Calculated properties

PBEsol gives Pb3P2Se6 (No. 147) (under uniaxial strain of +2% in the [1-100] direction) a harmonic mean of the directional hole effective masses of 0.280 m_e, a strain energy Es of 0.617 meV per atom and a longitudinal stress in uniaxial tension (+) or compression (−) of 0.363 GPa.

r2SCAN+D3(BJ) predicts that VTiMoS6 (P3m1) (on the lattice of WTiMoS6) (remark: doubtful: the average over energy may be far from the value at the Fermi level itself, and can even change the other way) has an average DOS within approximately ±0.2 eV of the Fermi level of 0.239 states/eV per atom.

r²SCAN gives Fe2Ir2Pd3 (No. 160) an average DOS within approximately ±0.2 eV of the Fermi level of 1.009 states/eV per atom, a spin polarization near the Fermi level of -1.23 % and a max. atomic spin moment ms of 3.273 Bohr magnetons.

rVV10 gives Pb2Sb2S3Po2 (No. 164) a K0 of 42 GPa.

SOGGA11 gives FrRb2TaTe4 (No. 121) a formation energy per atom of -0.83 eV/atom.

r2SCAN-L predicts that PtPd3Te2Se6 (No. 1) has an average DOS within approximately ±0.4 eV of the Fermi level of 0.402 states/eV per atom.

r²SCAN predicts that Sr2IrPt3In4 (P-4m2) (at 6 GPa) has an atomic volume of 21.6 Å³ per atom.

HSE06 predicts that IrCo5 (No. 189) has an average DOS within approximately ±0.2 eV of the Fermi level of 0.346 states/eV per atom, a spin polarization near the Fermi level of -36.90 % and a max. atomic spin moment ms of 2.107 Bohr magnetons.